Calculated properties

formula, system, method, remark, result
α-cristobalite SiO2(101) with a single-silanol density of 4.9 nm⁻², "reaction O-SiH2(NHtBu)* + NH3 → O-SiH(NH2)(NHtBu)* + H2 (co-reactant's ligand exchange; following O-H* + SiH2(NHtBu)2 → O-SiH2(NHtBu)* + tBuNH2; the grafted Si is bonded to one O of the surface), cell area 1.63 nm²", HSE06-D3(BJ)//r2SCAN+rVV10, -, "calculated gap of the thin slab with its surface states (before the step) 6.10 eV; highest occupied level of the slab (before the step, relative to vacuum) -7.13 eV; lowest unoccupied level of the slab (before the step, relative to vacuum) -1.03 eV; calculated gap of the thin slab with its surface states (at the transition state) 6.10 eV"
β-Si3N4(0001) with F and NH coverages of 6.0 and 6.0 nm⁻², "etch step (*N)2(*NH)SiF + HF(g) → (*N)(*NH)SiF2 + *NH (HF breaking the Si-N back bond (to *N)), cell area 1.50 nm²", HSE06-D3(BJ)//r2SCAN+rVV10, one edge is a state of the slab's back, "calculated gap of the thin slab with its surface states (before the step) 5.01 eV; highest occupied level of the slab (before the step, relative to vacuum) -6.91 eV; lowest unoccupied level of the slab (before the step, relative to vacuum) -1.90 eV"
clean Si(001)-2×1 whose outermost layer is P, "neutral In atom on Si's site, cell area 2.36 nm²", HSE06-D3(BJ)//r2SCAN+rVV10, "includes a rearrangement of the surface; its k-points omit Γ, so the gap may be too wide", "calculated gap of the thin slab with its surface states (with In in the third atomic layer (under a dimer row)) 0.60 eV; highest occupied level of the slab (with In in the third atomic layer (under a dimer row), relative to vacuum) -5.90 eV; lowest unoccupied level of the slab (with In in the third atomic layer (under a dimer row), relative to vacuum) -5.29 eV"
H/Ge(110) at a coverage of one H on every top-layer Ge atom, "etch step (*Ge)(*GeH)2GeBr + HBr(g) → (*GeH)2GeBr2 + *GeH (HBr breaking the Ge-Ge back bond), cell area 1.36 nm²", HSE06-D3(BJ)//r2SCAN+rVV10, "its k-points omit Γ, so the gap may be too wide", "calculated gap of the thin slab with its surface states (before the step) 2.46 eV; highest occupied level of the slab (before the step, relative to vacuum) -5.38 eV; lowest unoccupied level of the slab (before the step, relative to vacuum) -2.93 eV; calculated gap of the thin slab with its surface states (at the transition state) 1.48 eV; calculated gap of the thin slab with its surface states (with the products adsorbed) 2.36 eV"